First-principles data

r2SCAN+rVV10 predicts that the (11-23) face of Mg4Se3S [R3m, #160] has a surface energy of 0.81 J/m².
r2SCAN+rVV10 predicts that the (311) face of spinel CdIn2S4 (remark: may be polar) has a surface energy of 0.83 J/m².
r2SCAN predicts that the (110) face of Ag15CuAl16Se8S24 [P1, #1] has a surface energy of 0.57 J/m².
r2SCAN predicts that the (101) surface of RbNaS [P4/nmm] has a surface energy of 0.33 J/m².
r2SCAN gives the (112) face of beta-SrSi2 [I41/amd, #141] a surface energy of 0.62 J/m².
r2SCAN predicts that the (10-12) face of CaLa2C [P-3m1, #164] has a surface energy of 0.58 J/m².
r2SCAN predicts that the (013) surface of Cs2SeS [Imm2] has a surface energy of 0.13 J/m².
r2SCAN gives the (20-1) face of Al4TiO8 [C2/m, #12] a surface energy of 1.05 J/m².